Simulation summary

Ge2 N4 Si1 (space group Cc), neutral vacancy on the Ge sublattice (V_Ge) (site 1 of 2), 28-atom cell by PBEsol → total spin moment ms of the cell 4 μ_B, maximum atom-resolved spin moment 0.479 μ_B